Calculated properties

compound  symmetry  system  theory  remark  result
gas-phase dissociative attachment (e + GaH2(OH2) → H + GaH(OH2)⁻, anion made up of weakly associated fragments)  -  -  PBE0-D3(BJ)//ωB97X-D3(BJ)  not checked against measurements  thermochemical threshold energy at 0 K 1.39 eV
As2Se3 glass  -  reaction As-As + H2O → As-OH + H-As of one molecule with one As-As bond, at one 2.55 Å bond picked as typical, with the attacked As bonded to 2 Se and 1 As, and the leaving As to 2 Se and 1 As at angles of 101° and 103° to the bond  r2SCAN+rVV10  a learned potential made the glass  zero-point correction to the energy of the molecule beside the bond before it reacts (relative to the free gas and the empty glass) 0.06 eV
3C-SiC  F-43m  Mo-for-C substitution (MoC), charge +2, Mo relaxed off the site, no free-carrier scattering, 1e20 defects/cm³  r2SCAN + T-matrix and Boltzmann transport  this method missed its lab check on dopants that give free carriers; the defect's scattering is probably a little low  mean phonon-defect scattering rate (2 THz) 1.6 ns⁻¹; mean phonon-defect scattering rate (3 THz) 31 ns⁻¹; mean phonon-defect scattering rate (4 THz) 480 ns⁻¹; mean phonon-defect scattering rate (6 THz) 170 ns⁻¹; mean phonon-defect scattering rate (8 THz) 190 ns⁻¹; mean phonon-defect scattering rate (12 THz) 150 ns⁻¹
aluminum antimonide AlSb  F-43m  hexagonal stacking inclusion, four layers thick, on (111), both faces together  HSE06 on r2SCAN geometries  not checked against measurements  fault energy 57.0 mJ/m²
Al(N(CH3)2)3Br* → Al(N(CH3)2)2Br* + N(CH3)2* on the Al-terminated Al3Ti(110) surface  -  -  harmonic transition-state theory on optB88-vdW//rev-vdW-DF2  the same calculation in rev-vdW-DF2 missed its lab check on barriers  log10 of the forward rate constant in s⁻¹ (200 °C) 8.2; log10 of the forward rate constant in s⁻¹ (300 °C) 9.1; log10 of the forward rate constant in s⁻¹ (400 °C) 9.7; log10 of the backward rate constant in s⁻¹ (300 °C, per site at unit coverages) 0.7
gaseous TeMe(NCO)⁻  -  doublet, anion of: (isocyanato)(methyl)tellurium  ωB97X-D3(BJ)  -  zero-point energy 1.316 eV; lowest harmonic wavenumber 31 cm-1; highest harmonic wavenumber 3192 cm-1
monoclinic ZrO2  P21/c  F on O's site next to a vacancy of O, charge 0, spin 1/2, on the O site with 4 Zr at a mean 2.21 Å and the O site with 3 Zr at a mean 2.09 Å, about C1 symmetry, nucleus: Zr with 6 O at 2.04 to 2.31 Å, 3.33 Å from the atom with the most spin  PBEsol on HSE06 geometries  not checked against measurements  quadrupole coupling eQVzz/h of ⁹¹Zr -21.9 MHz
gaseous GeCl2I2  -  name: dichlorodiiodogermane  B2GP-PLYP-D3(BJ)//ωB97X-D3(BJ)  -  vertical ionization energy 9.74 eV
amorphous oxide with a metal composition of In:Ga:Zn = 5:1:6  -  O atom (bonded to 2 In and 2 Zn; 3.46 Å from the defect) at an O vacancy (charge 0; the missing O was bonded to 2 In and 2 Zn; nearest metals Zn at 1.7 Å, In at 1.8 Å, In at 2.0 Å, Zn at 2.4 Å and Zn at 3.1 Å)  HSE06 on r2SCAN geometries  such values missed their lab check; a learned potential made the glass  quadrupole coupling C_Q of ¹⁷O 3.01 MHz
an adlayer of NO on Si-terminated tetragonal WSi2(112)  -  1.24 nm² cell  rev-vdW-DF2  the surface itself rearranges  work function (3.2 per nm²) 5.60 eV; mean Bader charge per adsorbate (3.2 per nm²) -2.22 e; work function (4.8 per nm²) 5.90 eV; mean Bader charge per adsorbate (4.8 per nm²) -2.21 e
gaseous SiMe2Ph  -  name: dimethyl(phenyl)silicon  ωB97X-D3(BJ)  -  zero-point energy 4.512 eV
amorphous Ta2O5 surface with an OH density of 4.7 nm⁻²  -  Mo(C6H6)2 adsorbed, 1.27 nm² cell  transition-state theory on rev-vdW-DF2//r2SCAN+rVV10  not checked against measurements; a structure isn't fully relaxed; one patch of a glass that a learned potential made; the slab has a lower form  Arrhenius activation energy of molecular desorption (250 °C) 0.85 eV; log10 of the rate constant of molecular desorption in s⁻¹ (150 °C) 6.7; log10 of the rate constant of molecular desorption in s⁻¹ (250 °C) 8.7; log10 of the rate constant of molecular desorption in s⁻¹ (350 °C) 10.0; log10 of the rate constant of molecular desorption in s⁻¹ (450 °C) 10.9